First-principles data

- Si(110), with one H on each top Si atom, then modified (added HCl: 4.8 per nm²), recoil ejection of SiHCl2 from the surface, kick along the outward normal to the group SiHCl2 as a whole, which has 1 Si-Si bond to the surface and whose Si lies 1.91 Å below the highest atom, 1.25 nm² cell at 0 K, one trajectory after a recoil of 4.862 eV: r²SCAN molecular dynamics (remark: may be off, as the trajectory didn't conserve energy well) E<sub>kin</sub>,⊥(SiHCl<sub>2</sub>) at t = 18.39 fs 4.30 eV, E<sub>kin</sub>,⊥(SiHCl<sub>2</sub>) at t = 35.99 fs 3.42 eV, E<sub>kin</sub>,⊥(SiHCl<sub>2</sub>) at t = 55.79 fs 2.49 eV, E<sub>kin</sub>,⊥(SiHCl<sub>2</sub>) at t = 82.19 fs 1.51 eV, E<sub>kin</sub>,⊥(SiHCl<sub>2</sub>) at t = 117.39 fs 0.61 eV, E<sub>kin</sub>,⊥(SiHCl<sub>2</sub>) at t = 299.99 fs 0.00 eV